Computed values

[r2SCAN+rVV10] single Ru adatom on Pt-substituted Cu(111) (Pt in 1/4 of the top layer) (remark: the added element's arrangement is assumed): d_min(adatom–Cu) at the saddle point of the lowest-energy hopping path = 2.38 Å, height above the topmost atom of the clean surface at the saddle point of the lowest-barrier hop = 1.81 Å, q_Bader(TS), lowest-barrier hop = 0.24 e, unsigned Hirshfeld spin moment of the adatom in the transition state for the easiest hop = 2.67 μ_B